compound, space group, method, result
Ba4AgF10, R-3m, DFT (r2SCAN), net magnetization 0.042 T
Sc8CO3N4, "R-3m, No. 166", DFT (r2SCAN), absorption cross section per unit volume of a small sphere in water from 400 to 700 nm 12 μm²/μm³; absorption cross section per unit volume of a small sphere in water from 700 to 1350 nm 28 μm²/μm³